Simulation summary

According to r²SCAN+rVV10, the band of the Hf-C stretch of CH3 bonded to Hf (mixed with the torsion of OH bonded to Si; one mode per cell) at the reacting site after the step O-H* + Hf(MeCp)2Me(OMe) → O-Hf(MeCp)2Me* + MeOH on α-cristobalite SiO₂(101) slab bearing 4.9 single silanols (≡Si-OH) per square nanometer of surface (1.6 nm² surface cell) (remark: the product may have lower forms) has an average interatomic distance in the bonds that stretch of 2.261 Å, a Cartesian interatomic force constant along the bond of 8.2 eV/Å² and an assigned motion's contribution to the vibrational band of 61 %.
According to rev-vdW-DF2, the band of the antisymmetric N-H stretch of weakly hydrogen-bonded NH2 bonded to Hf and Si (the higher in wavenumber of 2 such; one mode per cell) at the reacting site before the step N-HfCl(NH2)2* + NH3 → N-Hf(NH2)3* + HCl (earlier: HfCl4 binds at N-H and loses Cl as HCl, then NH3 replaces the grafted group's Cl with NH2, releasing HCl (twice)) on NH₂/NH-terminated β-Si₃N₄(0001) (6.0 NH₂ nm⁻², 6.0 NH nm⁻²) (1.5 nm² surface cell) has an average interatomic distance in the bonds that stretch of 1.021 Å.